First-principles data

Calculations on orthorhombic CaO (quicklime) (space group No. 63) with r2SCAN yield an E_hull of 96 meV/atom, an atomization energy per atom of 5.58 eV/atom and a ρ_calc of 3.12 g/cm^3. When CaO (Fm-3m) is measured, the cohesive energy is 1062 kJ/mol (standard enthalpy of atomization) and the density is 3.4 g/cm³ (298 K).

Calculations on tetragonal CaHg2CdF8 (space group No. 119) with r2SCAN yield a first-neighbor distance r(Cd–F) of 2.35 Å, a first-neighbor distance r(Ca–F) of 2.36 Å and a first-neighbor distance r(Hg–F) of 2.40 Å.